DFT results

yttrium silver sulfide YAgS2 in #12 by TASK => orientationally averaged effective hole mass (harmonic average) 0.539 m₀
intermetallic Pd2Au3Sn2 in #12, (1 0 0) slab, 13.8 Å thin film by HSE06 => density of states within about 0.2 eV of the Fermi energy 0.207 states/eV per atom
indium gallium niobium oxide InGaNb2O8 in #3 by PBEsol => electron effective mass 1.21 m₀
rutile O2V, (1 0 0) slab, 9.1 Å thin film by PBEsol+U => workfunction 6.1 eV; vs lab value: O2V (P21/c): work function = 4.81 eV